Computed values

Formula & Case & Functional & Remark & Core-level Hf 4f7/2 binding energy (from the vacuum level of the adsorbate-free surface, calibrated to one measured line) [eV] \\
\hline
hydroxylated monoclinic HfO2(001), with 7.6 bridging OH per nm² & surface Hf atom (bonded to 6 O, and to O of the adsorbate; 1.0 Å below the adsorbate-free surface's top heavy atom) beside the adsorbed product of the step O-H* + O-MoO2Cl* → (O)2MoO2* + HCl (earlier: MoO2Cl2 binds at O-H and loses Cl as HCl), coverage 0.95 per nm² & HSE06 ΔSCF on r2SCAN+rVV10 geometries & its lab check passed, but had no case like this; its calibration, in a metal, may not carry over; the product may have lower forms; less sure for a transition metal in a compound & 21.37 \\